gaseous HfF2(NMe2)2, name: bis(dimethylamido)difluorohafnium by binary-encounter-Bethe (BEB) theory on G0W0 levels//ωB97X-D3(BJ) (remark: not checked against measurements) -> electron-impact total ionization cross section (TICS) at 70 eV 23.0 Å², electron-impact total ionization cross section (TICS) at 100 eV 22.8 Å², electron-impact total ionization cross section (TICS) at 200 eV 18.8 Å², electron-impact total ionization cross section (TICS) at 500 eV 11.3 Å², electron-impact total ionization cross section (TICS) at 1000 eV 6.95 Å²
gaseous Sn(SH)4, name: tetrakis(sulfanyl)tin by binary-encounter-Bethe (BEB) theory on G0W0 levels//ωB97X-D3(BJ) (remark: not checked against measurements) -> electron-impact total ionization cross section (TICS) at 70 eV 20.6 Å², electron-impact total ionization cross section (TICS) at 100 eV 19.1 Å², electron-impact total ionization cross section (TICS) at 200 eV 14.1 Å², electron-impact total ionization cross section (TICS) at 500 eV 7.77 Å², electron-impact total ionization cross section (TICS) at 1000 eV 4.59 Å²
gaseous MoO(OH)2, name: dihydroxooxomolybdenum by binary-encounter-Bethe (BEB) theory on G0W0 levels//ωB97X-D3(BJ) (remark: not checked against measurements; a ground state's spin is unsure) -> electron-impact total ionization cross section (TICS) at 70 eV 10.6 Å², electron-impact total ionization cross section (TICS) at 100 eV 10.7 Å², electron-impact total ionization cross section (TICS) at 200 eV 9.07 Å², electron-impact total ionization cross section (TICS) at 500 eV 5.62 Å², electron-impact total ionization cross section (TICS) at 1000 eV 3.48 Å²
gaseous CrOCl, name: chlorooxochromium by binary-encounter-Bethe (BEB) theory on G0W0 levels//ωB97X-D3(BJ) (remark: not checked against measurements) -> electron-impact total ionization cross section (TICS) at 70 eV 8.26 Å², electron-impact total ionization cross section (TICS) at 100 eV 8.31 Å², electron-impact total ionization cross section (TICS) at 200 eV 7.02 Å², electron-impact total ionization cross section (TICS) at 500 eV 4.36 Å², electron-impact total ionization cross section (TICS) at 1000 eV 2.71 Å²
gaseous SiH2(CO), name: carbonyldihydridosilicon by binary-encounter-Bethe (BEB) theory on G0W0 levels//ωB97X-D3(BJ) (remark: not checked against measurements) -> electron-impact total ionization cross section (TICS) at 70 eV 7.46 Å², electron-impact total ionization cross section (TICS) at 100 eV 7.11 Å², electron-impact total ionization cross section (TICS) at 200 eV 5.52 Å², electron-impact total ionization cross section (TICS) at 500 eV 3.20 Å², electron-impact total ionization cross section (TICS) at 1000 eV 1.93 Å²
gaseous Se(OH)(OtBu), name: (tert-butoxo)(hydroxo)selenium by binary-encounter-Bethe (BEB) theory on Hartree-Fock orbitals with an ωB97M-V threshold (remark: not checked against measurements) -> electron-impact total ionization cross section (TICS) at 70 eV 17.0 Å², electron-impact total ionization cross section (TICS) at 100 eV 16.8 Å², electron-impact total ionization cross section (TICS) at 200 eV 13.5 Å², electron-impact total ionization cross section (TICS) at 500 eV 8.05 Å², electron-impact total ionization cross section (TICS) at 1000 eV 4.90 Å²
gaseous TiCpH3, name: (cyclopentadienyl)trihydridotitanium by binary-encounter-Bethe (BEB) theory on G0W0 levels//ωB97X-D3(BJ) (remark: not checked against measurements) -> electron-impact total ionization cross section (TICS) at 70 eV 16.9 Å², electron-impact total ionization cross section (TICS) at 100 eV 16.4 Å², electron-impact total ionization cross section (TICS) at 200 eV 12.9 Å², electron-impact total ionization cross section (TICS) at 500 eV 7.56 Å², electron-impact total ionization cross section (TICS) at 1000 eV 4.58 Å²
gaseous RhCl(CO), name: carbonylchlororhodium by binary-encounter-Bethe (BEB) theory on G0W0 levels//ωB97X-D3(BJ) (remark: not checked against measurements; a ground state's spin is unsure) -> electron-impact total ionization cross section (TICS) at 70 eV 12.4 Å², electron-impact total ionization cross section (TICS) at 100 eV 12.2 Å², electron-impact total ionization cross section (TICS) at 200 eV 9.94 Å², electron-impact total ionization cross section (TICS) at 500 eV 5.99 Å², electron-impact total ionization cross section (TICS) at 1000 eV 3.67 Å²
gaseous SiHMe, name: hydrido(methyl)silicon by binary-encounter-Bethe (BEB) theory on G0W0 levels//ωB97X-D3(BJ) (remark: not checked against measurements) -> electron-impact total ionization cross section (TICS) at 70 eV 7.67 Å², electron-impact total ionization cross section (TICS) at 100 eV 7.11 Å², electron-impact total ionization cross section (TICS) at 200 eV 5.26 Å², electron-impact total ionization cross section (TICS) at 500 eV 2.93 Å², electron-impact total ionization cross section (TICS) at 1000 eV 1.74 Å²
gaseous MoH2F3, name: trifluorodihydridomolybdenum by binary-encounter-Bethe (BEB) theory on G0W0 levels//ωB97X-D3(BJ) (remark: not checked against measurements) -> electron-impact total ionization cross section (TICS) at 70 eV 8.65 Å², electron-impact total ionization cross section (TICS) at 100 eV 9.04 Å², electron-impact total ionization cross section (TICS) at 200 eV 8.02 Å², electron-impact total ionization cross section (TICS) at 500 eV 5.17 Å², electron-impact total ionization cross section (TICS) at 1000 eV 3.26 Å²
gaseous AlMe2(hmds), name: (bis(trimethylsilyl)amido)dimethylaluminium by binary-encounter-Bethe (BEB) theory on G0W0 levels//ωB97X-D3(BJ) (remark: not checked against measurements) -> electron-impact total ionization cross section (TICS) at 70 eV 38.1 Å², electron-impact total ionization cross section (TICS) at 100 eV 36.4 Å², electron-impact total ionization cross section (TICS) at 200 eV 28.1 Å², electron-impact total ionization cross section (TICS) at 500 eV 16.1 Å², electron-impact total ionization cross section (TICS) at 1000 eV 9.63 Å²
gaseous Fe(CO)4(PF3), name: tetracarbonyl(trifluorophosphine)iron by binary-encounter-Bethe (BEB) theory on Hartree-Fock orbitals with an ωB97M-V threshold (remark: not checked against measurements; its ionization threshold is unsure) -> electron-impact total ionization cross section (TICS) at 70 eV 16.1 Å², electron-impact total ionization cross section (TICS) at 100 eV 17.3 Å², electron-impact total ionization cross section (TICS) at 200 eV 15.8 Å², electron-impact total ionization cross section (TICS) at 500 eV 10.4 Å², electron-impact total ionization cross section (TICS) at 1000 eV 6.64 Å²
gaseous MoF2(OH), name: difluoro(hydroxo)molybdenum by binary-encounter-Bethe (BEB) theory on G0W0 levels//ωB97X-D3(BJ) (remark: not checked against measurements) -> electron-impact total ionization cross section (TICS) at 70 eV 9.10 Å², electron-impact total ionization cross section (TICS) at 100 eV 9.41 Å², electron-impact total ionization cross section (TICS) at 200 eV 8.23 Å², electron-impact total ionization cross section (TICS) at 500 eV 5.24 Å², electron-impact total ionization cross section (TICS) at 1000 eV 3.29 Å²
gaseous Mg(OiPr)2, name: diisopropoxomagnesium by binary-encounter-Bethe (BEB) theory on G0W0 levels//ωB97X-D3(BJ) (remark: not checked against measurements) -> electron-impact total ionization cross section (TICS) at 70 eV 24.2 Å², electron-impact total ionization cross section (TICS) at 100 eV 23.6 Å², electron-impact total ionization cross section (TICS) at 200 eV 18.8 Å², electron-impact total ionization cross section (TICS) at 500 eV 11.1 Å², electron-impact total ionization cross section (TICS) at 1000 eV 6.71 Å²
gaseous Sb(OMe), name: methoxoantimony by binary-encounter-Bethe (BEB) theory on G0W0 levels//ωB97X-D3(BJ) (remark: not checked against measurements) -> electron-impact total ionization cross section (TICS) at 70 eV 9.68 Å², electron-impact total ionization cross section (TICS) at 100 eV 9.21 Å², electron-impact total ionization cross section (TICS) at 200 eV 7.11 Å², electron-impact total ionization cross section (TICS) at 500 eV 4.10 Å², electron-impact total ionization cross section (TICS) at 1000 eV 2.46 Å²
gaseous SbEt, name: ethylantimony by binary-encounter-Bethe (BEB) theory on G0W0 levels//ωB97X-D3(BJ) (remark: not checked against measurements) -> electron-impact total ionization cross section (TICS) at 70 eV 11.3 Å², electron-impact total ionization cross section (TICS) at 100 eV 10.5 Å², electron-impact total ionization cross section (TICS) at 200 eV 7.83 Å², electron-impact total ionization cross section (TICS) at 500 eV 4.37 Å², electron-impact total ionization cross section (TICS) at 1000 eV 2.60 Å²